First-principles data

A Zn atom (neighbours O at 1.91, 1.93, 1.99 and 2.01 Å; nearest metal Zn at 2.95 Å; 3.49 Å from the defect) at an O vacancy (charge +2; the missing O was bonded to 2 In and 2 Zn; nearest metals Zn at 1.8 Å, In at 2.6 Å, Zn at 2.6 Å, In at 2.7 Å and In at 3.4 Å) in amorphous In-Ga-Zn-O (In:Ga:Zn = 2:1:3) was studied in LAK on r2SCAN geometries (remark: such values missed their lab check; a learned potential made the glass; includes a lasting rearrangement of the glass), where its ⁶⁷Zn C_Q equals -21.6 MHz and its EFG asymmetry parameter η equals 0.32.
In_Hf near the a-HfO₂/a-InGaZnO₄ interface (2.1 Å into the amorphous HfO2 from interface 1, at a site bonded to 7 O) was studied in HSE (remark: one site in one model; shallow levels aren't counted), where its lowest-formation-energy charge state with the Fermi level at the valence band edge of amorphous InGaZnO₄ equals 1 e and its charge state of lowest formation energy at the conduction band minimum of amorphous InGaZnO₄ equals -1 e.
The etch step *Al + *OH + HCl(g) → *Al-Cl + H2O(g) (HCl turning OH into H2O; once the site has reacted with 1 HCl) on clean (11̄02) face of α-phase Al₂O₃ (1.22 nm² cell) was studied in r2SCAN+rVV10 (remark: not checked against measurements; a higher saddle may lie on the way; the saddle covers only a later part of the step; the saddle covers only part of the step), where its backward barrier from the surface-bound products equals 0.48 eV.
bond scission in CH₃C(CH)NCHCH* to give CH₃CCH* and CHCHN* on NiSi(010) with a mixed Ni–Si termination (axis convention b < a < c) was studied in rev-vdW-DF2 (remark: not checked against measurements), where its reaction energy relative to isolated adsorbed species, without coadsorbate interactions equals -0.16 eV.
Within ωB97X-D3(BJ), gaseous W((CH3)3CN)2(CH3NCH2)(N(CH3)2) is found to have a permanent electric dipole moment (μ) of 0.87 D.
Within RPBE, P trapped at a vacancy in Co [Fm-3m] (ferromagnetic, P next to 12 Co) (remark: not checked against measurements) is found to have a ZPE-uncorrected E_bind(P_i–vacancy) with attraction taken as positive of 3.48 eV and a ZPE-corrected binding energy of interstitial phosphorus to the vacancy (positive for attraction) of 3.53 eV.
Within r²SCAN, interstitial H near the interface of Al2SiO5 on GaN(0001) (2.8 Å into the amorphous Al2SiO5 from interface 2, the N face, (000-1), of GaN against Al2SiO5, bonded to 1 O at charge +1, bonded to 1 Al at charge -1) (remark: one site in one model; one charge is only metastable; not converged with the cell's size; its depth differs with its charge; the same calculation in HSE06 missed its lab check) is found to have a (+1/-1) charge transition level above the VBM of GaN of 2.54 eV.
Within r2SCAN with HSE06 band edges, interstitial Pt in MgZn3Se4 [P-43m] (an ordered alloy, in the growth that favours it most, with chemical potentials relative to the elements of -0.18 eV for Pt) (remark: a lower state may be missing; the defect may not keep this charge in a larger cell; an unsure finite-size correction; not checked against measurements) is found to have a formation energy in the +3 charge state with the Fermi level at the valence band maximum of 1.49 eV.
the reaction Si3H8* → SiH3SiHSiH3* + H* on Si-terminated MnP-type RhSi(011) (axes b < a < c) precovered with 4.4 CH2CHCH2 per nm² (1.58 nm² cell) was studied in RPBE//rev-vdW-DF2 (remark: the saddle has no imaginary mode on a rigid slab; the barrier may be too low, as DFT didn't follow the whole path; the reactant is unbound in this method, so this means little), where its activation barrier relative to the adsorbed reactant equals 2.22 eV.
Within HSE06 on r2SCAN geometries, an In atom (neighbours O at 2.09, 2.16 and 2.18 Å; H at 1.87 Å; nearest metal In at 3.26 Å; 1.87 Å from the defect) at an O vacancy with one H 3.3 Å away (charge 0; as H on metal; the missing O was bonded to 1 In and 2 Zn; the metals nearest to the vacant site are In at 2.0 Å, In at 2.0 Å, In at 2.6 Å, In at 2.7 Å and In at 3.8 Å) in In-Zn-O in the amorphous phase (In:Zn at. ratio 2:1) (remark: a learned potential made the glass; it may ionize in a larger cell; this form is never the stable one in HSE06) is found to have a spin-up minus spin-down s-electron count in the atomic PAW sphere of 0.050 electrons, a spin-up minus spin-down p occupancy of the atom's PAW sphere of 0.040 electrons and a d spin density integrated over the atom's PAW sphere of 0.010 electrons.
An O atom (neighbours Ga at 1.90 Å (which has 4 O), Ga at 1.94 Å (4 O), Ga at 1.98 Å (5 O); 1.47 Å from the defect) at an O vacancy (charge +2; the missing O was bonded to 4 Ga; nearest metals Ga at 2.1 Å, Ga at 2.1 Å, Ga at 2.3 Å, Ga at 2.4 Å and Ga at 3.1 Å) in amorphous Ga2O3 (1 eV broadening, energy scale calibrated to ZnO's measured peak) was studied in LAK with a full core hole on r2SCAN geometries (remark: such values missed their lab check; a learned potential made the glass), where its X-ray absorption onset E_onset at the O K edge (0.25 Mb criterion) equals 532.59 eV, its centroid energy of the O K-edge absorption spectrum between 528 and 548 eV equals 538.75 eV, its X-ray absorption peak energy E_p (O K edge, 1st of 3 peaks) equals 534.0 eV, its energy of the 2nd of 3 peaks in the O K-edge XANES equals 539.7 eV and its O K-edge absorption peak energy (3rd of 3 peaks) equals 543.1 eV.
Within PBEsol on HSE06 geometries, a Si-on-C antisite defect adjacent to an Al-for-Si substitution in 4H-SiC [P6₃mc, No. 186] (4H polytype, charge 0, spin 1/2, on the quasi-cubic site of C and the quasi-cubic site of Si, about C3v symmetry, nucleus: C with 4 Si at 1.87 to 1.90 Å, 3.2 Å from the atom with the most spin, mean of 3 alike) is found to have a ¹³C isotropic hyperfine parameter a_iso of 9.94 MHz, a dipolar part of the ¹³C hyperfine interaction, (A∥ − A_iso)/2 of 3.23 MHz and a ∫(ρ↑ − ρ↓) dV over the atom's Voronoi cell of 0.032 electrons.
Within HSE06 ΔSCF on r2SCAN geometries, a Ga atom (neighbours O at 1.85, 1.88 and 1.89 Å; H at 1.56 Å; nearest metal Ga at 2.92 Å; 1.56 Å from the defect) at interstitial H (charge -1; as H on metal; nearest metals Ga at 1.6 Å, Ga at 2.6 Å, Ga at 2.7 Å, Ga at 2.8 Å and Zn at 2.9 Å) in Ga-Zn-O in the amorphous phase (Ga:Zn at. ratio 5:1) (remark: not checked against measurements; a learned potential made the glass; usually not the lowest form at this charge; without the cell's charged background, about 0.2 eV higher per unit of positive charge) is found to have a gallium 2p core-level binding energy minus its mean value in the film without defects of 0.16 eV.
Within HSE06 ΔSCF on r2SCAN geometries, an O atom (of a hydroxyl; neighbours In at 2.17 Å (which has 6 O), In at 2.29 Å (5 O), In at 2.38 Å (6 O); H at 0.985 Å; 0.98 Å from the defect) at interstitial H (charge -1; as a hydroxyl; nearest metals In at 2.4 Å, Ga at 2.4 Å, In at 2.6 Å, In at 2.6 Å and In at 3.1 Å) in amorphous In-Ga oxide (In:Ga = 2:1) (remark: a learned potential made the glass; metals trap two of the electrons, and in HSE06 such forms are almost never as stable as charge +1; includes a lasting rearrangement of the glass; without the cell's charged background, about 0.2 eV higher per unit of positive charge) is found to have an oxygen 1s core-level binding energy minus its mean value in the film without defects of 1.47 eV.
Al(N(CH₃)₂)2(Cp)(a) → Al(N(CH₃)₂)(Cp)(a) + N(CH₃)₂(a) on aluminum-terminated Ni₂Al₃(101̄1) was studied in rev-vdW-DF2 (remark: this method puts whole depositions too far uphill; an adsorbate's ring lies on the surface, and has nearly left its metal), where its reaction energy relative to isolated adsorbed species, without coadsorbate interactions equals -0.17 eV.
Within ωB97X-D3(BJ), the gas-phase protolysis ScCp2Cl + HCl → ScCpCl2 + CpH is found to have a Sc–C interatomic distance for the bond that reacts in the first reactant of 2.44 angstrom, a MBO of the reacting Sc–C bond in reactant 1 of 1.82, a first reactant's Hirshfeld charge on scandium of 0.44 e, a H–Cl bond length (reacting bond, second reactant) of 1.28 angstrom and a BO_Mayer(H–Cl) of the reacting bond in reactant 2 of 0.99.